Calculated properties

At the r2SCAN+rVV10 level, InGaSb<sub>2</sub>(100) [P-4m2] [zincblende (110)] covered by WSe<sub>2</sub>(0001) [P6<sub>3</sub>/mmc] shows a W<sub>sep</sub> of 0.236 J m⁻², a minimum interfacial distance of 3.42 angstrom and an interface dipole of 0.0124 eV. According to r2SCAN+rVV10, ZrGe<sub>2</sub>(021) [Cmcm] covered by Pt(110) [Fm-3m], fit 4 has a W<sub>sep</sub> of 4.10 J m⁻², a minimum interfacial distance of 2.37 angstrom and a Φ(Pt) − Φ(ZrGe<sub>2</sub>) of 0.694 eV. At the r2SCAN+rVV10 level, Cmcm ZrSi(001) on Fddd Sc2S3(001) (remark: this method failed a lab check: work of separation) shows a W<sub>sep</sub> of 1.74 J m⁻². At the r2SCAN+rVV10 level, Fm-3m ZrC(100) on F-43m GaN(110) (remark: this method failed a lab check: work of separation) shows a W<sub>sep</sub> of 1.19 J m⁻². According to r2SCAN+rVV10, bilayer Nb2PdTe6 (remark: this method failed a lab check: work of separation) has a work of separation W<sub>sep</sub> of 0.363 J m⁻². At the r2SCAN+rVV10 level, TiN(100) [Fm-3m] covered by NbIr(101) [P4/mmm] shows a W<sub>sep</sub> of 3.12 J m⁻², a minimum interfacial distance of 2.17 angstrom and a Φ(NbIr) − Φ(TiN) of 1.48 eV. At the r2SCAN+rVV10 level, GaN(110) [F-43m] covered by TlAgTe(001) [Pnma] shows a W<sub>sep</sub> of 0.890 J m⁻², a minimum interfacial distance of 2.18 angstrom and an interface dipole of -0.0211 eV. According to r2SCAN+rVV10, Ca<sub>2</sub>ZnN<sub>2</sub>(001) [I4/mmm] covered by ZnS(100) [F-43m] has a W<sub>sep</sub> of 1.11 J m⁻², a minimum interfacial distance of 1.92 angstrom and an interface dipole of 2.58 eV. According to r2SCAN+rVV10, P-3m1 BaMg2Bi2(0001) on P63/mmc BN(0001) has a W<sub>sep</sub> of 0.306 J m⁻², a minimum interfacial distance of 3.17 angstrom and an interface dipole of 0.752 eV. At the r2SCAN+rVV10 level, InGaP<sub>2</sub>(100) [P-4m2] [zincblende (110)] covered by Ca<sub>3</sub>BiN(110) [Pm-3m] shows a W<sub>sep</sub> of 1.00 J m⁻², a minimum interfacial distance of 2.21 angstrom and an interface dipole of -2.79 eV. At the r2SCAN+rVV10 level, MgAl<sub>2</sub>O<sub>4</sub>(110) [Fd-3m] covered by BiFeO<sub>3</sub>(11-20) [R3c] shows a W<sub>sep</sub> of 2.84 J m⁻², a minimum interfacial distance of 1.81 angstrom and an interface dipole of 0.164 eV. According to r2SCAN+rVV10, F-43m GaP(110) on C2/m AlNbO4(20-1) has a W<sub>sep</sub> of 0.368 J m⁻², a minimum interfacial distance of 2.07 angstrom and an interface dipole of 0.760 eV. According to r2SCAN+rVV10, PbSe(111) [Fm-3m] covered by CaCd<sub>2</sub>As<sub>2</sub>(0001) [P-3m1] has a W<sub>sep</sub> of 0.662 J m⁻², a minimum interfacial distance of 2.81 angstrom and an interface dipole of 0.387 eV. According to r2SCAN+rVV10, Fm-3m Pt(110) on Cmc21 Ge2ON2(110) (remark: this method failed a lab check: work of separation) has a W<sub>sep</sub> of 2.17 J m⁻². At the r2SCAN+rVV10 level, KLaO<sub>2</sub>(10-14) [R-3m] covered by AlGaN<sub>2</sub>(100) [Pmc2<sub>1</sub>] [wurtzite (11-20)] shows a W<sub>sep</sub> of 2.06 J m⁻², a minimum interfacial distance of 1.90 angstrom and an interface dipole of 4.29 eV. According to r2SCAN+rVV10, Nb<sub>3</sub>Sn(111) [Pm-3n] covered by Ru(0001) [P6<sub>3</sub>/mmc] has a W<sub>sep</sub> of 4.85 J m⁻², a minimum interfacial distance of 2.42 angstrom and a Φ(Ru) − Φ(Nb<sub>3</sub>Sn) of 1.19 eV.